orthorhombic Y6Pd2Ag [Immm] by DFT (r2SCAN) -> colour CIELAB (L*) 80, colour CIELAB (a*) -2, colour CIELAB (b*) 3, colour CIELAB (C*) 3
rhombohedral Hf2AlC [R-3m] by DFT (r2SCAN) -> colour CIELAB (L*) 75, colour CIELAB (a*) 0.00, colour CIELAB (b*) 2, colour CIELAB (C*) 2
Ba2Ag4GaSn3 [P-4m2] by DFT (r2SCAN) -> colour CIELAB (L*) 76, colour CIELAB (a*) 7, colour CIELAB (b*) 14, colour CIELAB (C*) 16
rhombohedral Sc5Hf3N8 [R-3m] by DFT (r2SCAN) -> colour CIELAB (L*) 62, colour CIELAB (a*) 59, colour CIELAB (b*) 38, colour CIELAB (C*) 70
hexagonal CoNi3 [P6_3/mmc] by DFT (r2SCAN) -> colour CIELAB (L*) 88, colour CIELAB (a*) -2, colour CIELAB (b*) 3, colour CIELAB (C*) 3
MgCoZn12 [C2/m] by DFT (r2SCAN) -> colour CIELAB (L*) 86, colour CIELAB (a*) 1, colour CIELAB (b*) -3, colour CIELAB (C*) 3
tetragonal Sc2SnTe [I4_1/amd] by r2SCAN+rVV10 -> colour CIELAB (L*) 72, colour CIELAB (a*) 0.00, colour CIELAB (b*) 0.00, colour CIELAB (C*) 0.00
tetragonal BaRhSn3 [I4mm] by DFT (r2SCAN) -> colour CIELAB (L*) 75, colour CIELAB (a*) 0.00, colour CIELAB (b*) -1, colour CIELAB (C*) 1
hexagonal Ti2Sn [P6_3/mmc] by DFT (r2SCAN) -> colour CIELAB (L*) 77, colour CIELAB (a*) -1, colour CIELAB (b*) 6, colour CIELAB (C*) 6
tetragonal ThMgSi2 [I4_1/amd] by DFT (r2SCAN) -> colour CIELAB (L*) 79, colour CIELAB (a*) 1, colour CIELAB (b*) 3, colour CIELAB (C*) 3
tetragonal Ta3Ru2Rh [P4/mmm] by DFT (r2SCAN) -> colour CIELAB (L*) 78, colour CIELAB (a*) -1, colour CIELAB (b*) -1, colour CIELAB (C*) 1
tetragonal Ca2ScMgO [P4/mmm] by DFT (r2SCAN) -> colour CIELAB (L*) 72, colour CIELAB (a*) -3, colour CIELAB (b*) 6, colour CIELAB (C*) 7